[PBE] InAl2GaO6 (R3): calculated largest eigenvalue gap in the neighborhood of the Fermi level = 2.908 eV, calculated E_gap (HOMO-LUMO) = 2.908 eV
[r2SCAN] ordered Hf0.25Zr0.25Ti0.5W2 (P3m1, No. 156): ΔE_f = 0.0 eV atom⁻¹
[LDA] Pt2Mo-type VNi2 (Immm), (001) surface, 11.3 Å film: density of states within about 0.2 eV of the Fermi energy = 1.195 states/eV per atom
[r2SCAN] MnO4V (Cmmm, No. 65), (100) surface plane, 12.6-Å-thick slab (remark: doubtful: it includes the strain energy of another functional's geometry): γ_surf = 0.8 J m-2
[PBEsol] CdHgTe3Zn (Imm2, No. 44), (100) surface plane, 4.5-Å-thick slab: mean nearest-neighbour (NN) spacing = 2.665 Å, separation of the film's two opposite outermost atomic planes = 2.914 Å, shortest nearest-neighbor distance = 2.566 Å
[PBE+D3(BJ)] Br2Ca2CuO2 (I4/mmm, No. 139), 2D sheet, 1 monolayer: mean nearest-neighbour (NN) spacing = 2.391 Å, thickness excluding van der Waals radii = 6.020 Å, lattice parameter a = 3.846 Å
[PBEsol] Mo2Si8TaTi (C222, No. 21): density of states within about 0.4 eV of the Fermi energy = 0.394 states/eV per atom
[r2SCAN+rVV10] ordered Mo0.5W0.5Te2 (C2/m, No. 12), 2D sheet, 1 monolayer: ΔE_f = -0.1 eV atom⁻¹
[HSEsol] Ge3N4 (I-43d): calculated largest eigenvalue gap in the neighborhood of the Fermi level = 3.439 eV, calculated E_gap (HOMO-LUMO) = 3.439 eV
[PBE+D3] Al2Ga2GeO8 (Cm, No. 8), neutral V_O center (site 4 of 8), 26-atom supercell: calculated largest eigenvalue gap in the neighborhood of the Fermi level = 2.879 eV, calculated E_gap (HOMO-LUMO) = 2.879 eV
[MACE-MPA-0 (machine-learned potential)] ordered Hf0.5Zr0.5STe (Pm, No. 6), neutral V_Hf center (site 2 of 2), supercell size: 24 atoms, reference: pure elements (remark: doubtful: it includes the strain energy of another functional's geometry): formation energy E_f = 4.3 eV
[PBE] δ-titanium mononitride, (110) surface plane, 7.5-Å-thick slab: γ_surf = 2.7 J m-2
[HSE06@PBE] CdMoO6Te (P-42_1m, No. 113): calculated largest eigenvalue gap in the neighborhood of the Fermi level = 4.539 eV, calculated E_gap (HOMO-LUMO) = 4.539 eV [lab value: band gap 3.59 eV (tetragonal)]
[r2SCAN] Ga3PN2 (Cmc21): direction-averaged optical dielectric constant = 7.422, n_avg (long-wavelength limit, mean over directions) = 2.724
[optB88-vdW] MoSe8TaW2 (Pmm2, No. 25), neutral W_i center, supercell size: 24 atoms, reference: pure elements (remark: doubtful: it includes the strain energy of another functional's geometry): formation energy E_f = 3.2 eV
[SevenNet-0 (machine-learned potential)] Ge2NiPd2Ru (P-4m2, No. 115), neutral Ru_Ni center, supercell size: 24 atoms, reference: pure elements: formation energy E_f = 0.5 eV
[PBEsol] dihafnium sulfide (P6_3/mmc, No. 194), (10-10) surface plane, 8.7-Å-thick slab: density of states within about 0.2 eV of the Fermi energy = 0.906 states/eV per atom
[PBEsol] SeTeW, 2D sheet: lattice parameter a = 3.377 Å, thickness excluding van der Waals radii = 3.489 Å
[PBEsol] C3HfTa2 (Cmcm, No. 63) (remark: doubtful): density of states within about 0.4 eV of the Fermi energy = 0.283 states/eV per atom
[HSEsol] Hf2ZrTiO8 (P-42m), Ta substituting for Zr, 1 in 4: calculated largest eigenvalue gap in the neighborhood of the Fermi level = 4.046 eV, calculated E_gap (HOMO-LUMO) = 0.847 eV, M_tot per cell = 1 μB, maximum atom-resolved spin moment = 0.360 μB
[PET-OMat-S+D3(BJ) (machine-learned potential)] 2H-WSSe (P63mc), sheet, 1 layer: ΔE_f = -0.6 eV atom⁻¹
[HSE03] ordered TiPtGe0.5Si0.5 (R3m, No. 160): calculated minimum direct band gap = 1.855 eV
[PBEsol] orthorhombic dimolybdenum carbide, (010) surface plane, 6.0-Å-thick slab: γ_surf = 3.4 J m-2
[PBEsol] C2SiTi (P3m1, No. 156), neutral V_Si center, 36-atom supercell: avg. 1NN radial relaxation around the defect (+ outward, − inward) = -0.673 Å, maximum atomic displacement in the host lattice = 1.764 Å